Calculated properties

According to PBE, tungsten chromium oxide (WCrO6) (#4) (strained +5.4% in shear between [001] and [100]) has a calculated min. direct gap of 1.245 eV.

According to HSE06, a two-dimensional structure of VOBr (both in-plane lattice constants changed by +0.75%) (remark: doubtful: this k-mesh is coarse for a metal) has an ionization potential (IP) of 7.0 eV.